Crystal	System	Functional	Remark	Result
regular Si-Si bond with added 2 F near the interface of SiO2 on Si0.5Ge0.5(001) strained to Si	at a depth of 1.6 Å in the Si0.5Ge0.5 from interface 1	HISS	one site in one model; its depth differs with its charge; not checked against measurements	E_pass (vs. F2 molecules, E_F at Si0.5Ge0.5 midgap, exothermic if negative) -8.23 eV; passivation reaction energy (negative if exothermic) from 2 HF, releasing H2 (Fermi level at mid-gap of Si0.5Ge0.5) -2.15 eV
an O vacancy with added F near the interface of SiO2 on the polar faces of 4H-SiC	3.1 Å into the amorphous SiO2 from interface 1, the Si face, (0001), of 4H-SiC against SiO2	HISS	one site in one model; not checked against measurements	passivation energy (negative if exothermic) relative to molecular F2, for E_F at the 4H-SiC mid-gap -5.04 eV; HF-based passivation reaction energy with 1/2 H2 by-product (negative if exothermic), Fermi energy at mid-gap of 4H-SiC -2.00 eV